DFT results

[PBEsol on HSE06 geometries] aluminium nitride, complex formed by an oxygen-on-nitrogen substitution and a zirconium-on-aluminum substitution, charge -1, spin 1/2, about Cs symmetry: total aluminum spin population = 0.29 electrons, total nitrogen spin population = 0.24 electrons, total oxygen spin population = 0.01 electrons, total zirconium spin population = 0.46 electrons
[HSE06 hybrid DFT] sapphire (aluminum(III) oxide), complex formed by a hafnium-on-aluminum substitution and an yttrium-on-aluminum substitution, charge 0, spin 1/2, about C3 symmetry: total aluminum spin population = 0.02 electrons, total hafnium spin population = 0.52 electrons, total oxygen spin population = 0.30 electrons, total yttrium spin population = 0.16 electrons